Compound & Space group & System & Method & Remark & Result \\
\hline
monoclinic HfO2 & P21/c & Mo on Hf's site, charge 0, spin 1, about C1 symmetry, nucleus: Hf with 7 O at 2.05 to 2.25 Å, 3.42 Å from the atom with the most spin & HSE06 & - & local spin population from Voronoi analysis 0.003 electrons; d-orbital spin population in the atom's PAW sphere 0.002 electrons \\
gas-phase reaction YH3 + H2O → YH2(OH) + H2 & - & - & ωB97M-V//PBE0-D3(BJ) & not checked against measurements & 298 K reaction enthalpy -188.2 kJ mol⁻¹; ΔrG (298 K, 1 bar) -185 kJ mol⁻¹; ΔrG (500 K, 1 bar) -183 kJ mol⁻¹; ΔrG (700 K, 1 bar) -183 kJ mol⁻¹ \\
dissociation of adsorbed CH3NH into adsorbed CH3 and NH on the Si-terminated CoSi2(111) surface & - & - & rev-vdW-DF2 & this method missed its lab check & activation barrier relative to the adsorbed reactant 2.43 eV \\
SiF-covered Si-terminated NiSi2(111) & - & surface cell area 1.15 nm² & rev-vdW-DF2 & not checked against measurements; lies above a mixture of thinner and denser layers in rev-vdW-DF2 & average formation energy ΔE_form per adsorbed species at 2.6 adsorbates/nm², with gaseous HF, SiH4 and H2 as references -1.36 eV \\
Ta replacing Al at the 180° (21-30) DW in wurtzite-phase AlN & - & IDB* wall with one kink per 2.5 unit cells, moving by kink propagation, q = +2, wall area per defect 82 Å² & LDA on r2SCAN+rVV10 geometries & not checked against measurements & pristine-wall migration barrier for the same area of wall 0.976 eV \\
non-crystalline In–Ga–Zn oxide with [In]:[Ga]:[Zn] = 1:3:2 & - & O atom (bonded to 1 In and 2 Ga at 1.85 to 2.21 Å), defect-free quenched configuration #2 & r2SCAN with semicore states & such values missed their lab check; a learned potential made the glass & ¹⁷O C_Q 5.38 MHz \\
F-adsorbed Si(100) (θ = 6.8 F/nm², clean starting surface: p(2×2), buckled dimers) & - & reaction HF(g) → F(surface) + 1/2 H2(g), 1.18 nm² surface cell & RPBE//r2SCAN+rVV10 & r2SCAN+rVV10 missed its lab check on metals & integral reaction energy at this coverage, averaged from zero coverage -1.68 eV \\
amorphous In-Ga oxide (In:Ga = 3:1) & - & O atom (neighbours In at 2.12 Å (which has 5 O), In at 2.14 Å (5 O), In at 2.16 Å (6 O), In at 2.34 Å (7 O)), defect-free, quenched sample 1, 1 eV broadening, energy scale calibrated to ZnO's measured peak & LAK with a full core hole on r2SCAN geometries & not checked against measurements; a learned potential made the glass & maximum cross-section σ_max of the 1st of 4 O K-edge absorption peaks 0.84 Mb; oxygen K-edge photoabsorption cross section at peak 2 of 4 0.77 Mb; O K-edge NEXAFS cross section at the 3rd of 4 maxima 0.79 Mb; σ_abs at the 4th of 4 O K-edge maxima 0.34 Mb \\